First-principles data

Within GGA-PBEsol, Li2TaNbO6 [R-3] (+0.8% biaxial strain in the (0001) plane) is found to have a mean atomic volume of 10.7 Å³/atom.